Simulation summary

r²SCAN run on Ag2(NO3)Cl (Pnma) finished: absolute value of the nuclear quadrupole coupling constant of chlorine = 5.99 MHz, highest nuclear quadrupole resonance frequency of chlorine = 3.04 MHz
r²SCAN run on Ce2Pt3ZnSi4 (P-4m2) finished: enthalpy of formation = -1.05 eV atom⁻¹
r²SCAN run on CuMnHfSe4 (Imma) finished: compression modulus = 70 GPa
r²SCAN run on Sc4CCl6 (Pbam) finished: ε′(633 nm) = 7.2, optical dielectric constant (imaginary part, 633 nm) = 5.1